{"formula": "Mo2WO6", "sg": "P4_2/mnm", "xc": "r2SCAN+U with independent particles and r2SCAN+U's gap, where absorption reaches 1 per μm", "remark": "by direct transitions alone, 0.43 eV above the indirect gap", "photon energy at α = 1 × 10⁴ cm⁻¹ [eV]": 1.94}
{"formula": "BeZn5Se4Br4", "sg": "P-42m", "xc": "HSEsol", "net magnetization [μB/atom]": 0.00}
{"formula": "ScS", "sg": "P-6m2", "case": "(20-21) surface", "xc": "r²SCAN", "surface energy [J m-2]": 0.91}
{"formula": "Cu2KSe2", "sg": "I4/mmm", "xc": "r²SCAN", "B_0 [GPa]": 38}